WC-type NbN (11-20) [P-6m2], 8.9 Å film by PBE -> average distance from each atom to its closest neighbor 2.155 angstrom, film thickness (nucleus to nucleus) 7.201 angstrom, shortest interatomic distance d_min 2.055 angstrom
tetragonal Si2CGe (100) [P-4m2], 5.2 Å film by PBE+D3(BJ) -> DOS near EF (about ±0.2 eV) 0.357 states/eV per atom
trigonal Ti3Mo3C2P4 [P-3m1], neutral Ti self-interstitial, 48-atom cell by r2SCAN+D3(BJ)-ATM -> DOS near EF (about ±0.4 eV) 0.394 states/eV per atom
H2FeO2 [P-3m1], sheet, 2 layers by LDA+U (remark: doubtful: the run may have ended in a false, metastable or unconverged electronic or spin state) -> net magnetic moment μ 0.8 μB/atom
rhombohedral ordered Hf0.5Zr0.5C [R-3m], Mo-on-Zr substitution, under +1% of biaxial strain in the (0001) plane ({111} on the underlying cubic axes), 1 in 8 by PBE -> DOS near EF (about ±0.4 eV) 0.212 states/eV per atom
WSiC2 [P3m1], (11-20) surface, 4.7 Å film by PET-OMat-S (machine-learned potential) -> surface energy σ 1.9 J/m^2
anti-rutile Ti2N, neutral O at an interstitial site, 24-atom cell by PBEsol -> DOS near EF (about ±0.4 eV) 0.476 states/eV per atom
MgCd3O4 [Pm-3m] by PBE (remark: doubtful: the cell and its end members may not have kept one structure) -> mixing enthalpy with respect to Fm-3m MgO and Fm-3m CdO 88.30 meV atom⁻¹